DFT results

r²SCAN run on W2RhIr (No. 47) finished: field gradient Vzz (W) = 5.39 ×10²¹ V/m², field gradient's asymmetry (W) = 0.08, field gradient Vzz (Rh) = 1.11 ×10²¹ V/m², field gradient's asymmetry (Rh) = 0.57
r²SCAN run on Fr2NaTlF6 (Fm-3m) finished: field gradient Vzz (Fr) = 0.00 ×10²¹ V/m², field gradient Vzz (Na) = 0.00 ×10²¹ V/m², field gradient Vzz (Tl) = 0.00 ×10²¹ V/m², field gradient Vzz (F) = 10.1 ×10²¹ V/m², field gradient's asymmetry (F) = 0.00
r²SCAN run on SrIr2Ga9 (No. 191) finished: field gradient Vzz (Sr) = -1.17 ×10²¹ V/m², field gradient's asymmetry (Sr) = 0.00, quadrupole coupling size (Sr) = 8.59 MHz, highest NQR line (Sr) = 1.43 MHz
r²SCAN run on Mg2Ag3Zn (No. 65) finished: field gradient Vzz (Mg) = 0.17 ×10²¹ V/m², field gradient's asymmetry (Mg) = 0.56, quadrupole coupling size (Mg) = 0.842 MHz, highest NQR line (Mg) = 0.239 MHz, field gradient Vzz (Zn) = -1.20 ×10²¹ V/m², field gradient's asymmetry (Zn) = 0.02